Computed values

At the WC level, Ca2MgS3 (No. 164) shows a calculated lowest direct band-gap energy E_dir of 3.232 eV. According to r2SCAN, Na4S3Se3Zr2 (No. 8) has a static dielectric constant of 18.7. According to r²SCAN+D3(BJ), HfPtSSe3 (No. 156) has a heat of formation of -1.08 eV atom⁻¹. At the LDA level, NiAs-type MgSe (P63/mmc) shows a calculated bandgap of 2.36 eV. As measured, MgSe (zinc blende, F-43m) has a band gap of 4.05 eV (300 K).